Calculated properties

Calculations on an O atom (bonded to 1 In and 2 Ga; 2.79 Å from the defect) at interstitial H (charge -1; as a hydroxyl; nearest metals Ga at 2.4 Å, Zn at 2.5 Å, In at 2.6 Å, Zn at 2.8 Å and Zn at 2.8 Å) in amorphous mixed oxide of indium, gallium and zinc in the atomic proportions 1:3:2 with HSE06 on r2SCAN geometries (remark: such values missed their lab check; a learned potential made the glass; metals trap two of the electrons, and in HSE06 such forms are almost never as stable as charge +1) yield a C_Q(¹⁷O) of 5.39 MHz. Calculations on an O atom (bonded to 3 In and 1 Zn at 2.02 to 2.25 Å) in amorphous mixed oxide of indium, gallium and zinc in the atomic proportions 4:1:1 (quenched structure 5, no defects) with r2SCAN with semicore states (remark: such values missed their lab check; a learned potential made the glass) yield a C_Q(¹⁷O) of -1.61 MHz. Calculations on an O atom (bonded to 3 In; 3.25 Å from the defect) at interstitial H (charge -1; as a hydroxyl; nearest metals In at 2.5 Å, In at 2.6 Å, In at 2.8 Å, In at 2.9 Å and In at 3.3 Å) in amorphous indium zinc oxide with an atomic In:Zn ratio of 1:2 with HSE06 on r2SCAN geometries (remark: such values missed their lab check; a learned potential made the glass; metals trap two of the electrons, and in HSE06 such forms are almost never as stable as charge +1; includes a lasting rearrangement of the glass) yield a C_Q(¹⁷O) of 5.24 MHz. Calculations on an O atom (bonded to 1 In and 2 Ga; 2.92 Å from the defect) at interstitial H (charge -1; as H on metal; nearest metals In at 1.8 Å, Ga at 2.5 Å, Ga at 2.7 Å, Ga at 2.9 Å and Ga at 3.0 Å) in amorphous indium gallium oxide with an atomic In:Ga ratio of 1:5 with LAK on r2SCAN geometries (remark: such values missed their lab check; a learned potential made the glass; usually not the lowest form at this charge) yield a C_Q(¹⁷O) of 6.14 MHz. Calculations on an O atom (bonded to 1 In, 1 Ga and 1 Zn at 1.83 to 2.11 Å) in amorphous mixed oxide of indium, gallium and zinc in the atomic proportions 2:3:1 (quenched structure 3, no defects) with r2SCAN with semicore states (remark: such values missed their lab check; a learned potential made the glass) yield a C_Q(¹⁷O) of 5.08 MHz. Calculations on an O atom (bonded to 3 In and 1 Ga; 2.96 Å from the defect) at interstitial H (charge -1; as a hydroxyl; nearest metals Ga at 2.6 Å, In at 2.7 Å, In at 2.8 Å, In at 3.0 Å and In at 3.4 Å) in amorphous mixed oxide of indium, gallium and zinc in the atomic proportions 3:2:1 with HSE06 on r2SCAN geometries (remark: such values missed their lab check; a learned potential made the glass; it may ionize in a larger cell; metals trap two of the electrons, and in HSE06 such forms are almost never as stable as charge +1) yield a C_Q(¹⁷O) of -2.45 MHz. With r²SCAN, we obtain for an O atom (bonded to 2 Ga and 1 Zn; 3.21 Å from the defect) at an O vacancy (charge +2; the missing O was bonded to 3 Ga; nearest metals Ga at 1.7 Å, Ga at 2.4 Å, Ga at 2.7 Å, Ga at 2.9 Å and Ga at 3.2 Å) in amorphous Ga-Zn oxide (Ga:Zn = 5:1) (remark: such values missed their lab check; a learned potential made the glass) a C_Q(¹⁷O) of 5.95 MHz and an asymmetry η_Q of the quadrupole coupling tensor of 0.15. Calculations on an O atom (bonded to 3 In; 2.99 Å from the defect) at an O vacancy (charge +2; the missing O was bonded to 2 In and 2 Ga; nearest metals Ga at 2.0 Å, Ga at 2.1 Å, In at 2.4 Å, In at 2.5 Å and Ga at 3.2 Å) in amorphous In-Ga oxide (In:Ga = 1:1) with HSE06 on r2SCAN geometries (remark: such values missed their lab check; a learned potential made the glass) yield a C_Q(¹⁷O) of 4.56 MHz. With r2SCAN with semicore states, we obtain for an O atom (bonded to 1 In and 3 Zn at 1.96 to 2.18 Å) in amorphous In-Zn oxide (In:Zn = 1:3) (defect-free, quenched sample 7) (remark: such values missed their lab check; a learned potential made the glass) a C_Q(¹⁷O) of -2.19 MHz. With r²SCAN, we obtain for an O atom (bonded to 1 In and 2 Ga; 3.84 Å from the defect) at an O vacancy holding one H (charge +1; as H on metal; the missing O was bonded to 1 In and 2 Ga; nearest metals Ga at 1.8 Å, Ga at 1.9 Å, In at 2.1 Å, Ga at 3.0 Å and Ga at 3.3 Å) in amorphous indium gallium oxide with an atomic In:Ga ratio of 1:2 (remark: such values missed their lab check; a learned potential made the glass) a C_Q(¹⁷O) of 5.34 MHz and an asymmetry η_Q of the quadrupole coupling tensor of 0.85. With LAK on r2SCAN geometries, we obtain for an O atom (bonded to 2 In and 2 Ga; to 2 In, 2 Ga and 1 Zn without the defect; 3.79 Å from the defect) at an O vacancy with one H 2.1 Å away (charge -1; as H on metal; the missing O was bonded to 2 Ga and 1 Zn; the metals nearest to the vacant site are Ga at 1.6 Å, Zn at 1.9 Å, Ga at 1.9 Å, Ga at 2.7 Å and Zn at 3.4 Å) in amorphous mixed oxide of indium, gallium and zinc in the atomic proportions 2:1:1 (remark: such values missed their lab check; a learned potential made the glass; it may ionize in a larger cell; metals trap two of the electrons, and in HSE06 such forms are almost never as stable as charge +1; the sign means little, as η is near 1) a C_Q(¹⁷O) of -3.08 MHz. Calculations on an O atom (bonded to 1 In and 2 Ga; 2.78 Å from the defect) at an O vacancy with one H 2.2 Å away (charge -1; as H on metal; the missing O was bonded to 1 In, 1 Ga and 2 Zn; the metals nearest to the vacant site are Ga at 1.7 Å, Zn at 1.8 Å, Zn at 2.3 Å, In at 2.4 Å and Zn at 2.9 Å) in amorphous InGaZnO4 (cooled at 3 K/ps) with HSE06 on r2SCAN geometries (remark: such values missed their lab check; a learned potential made the glass; metals trap two of the electrons, and in HSE06 such forms are almost never as stable as charge +1) yield a C_Q(¹⁷O) of 4.42 MHz.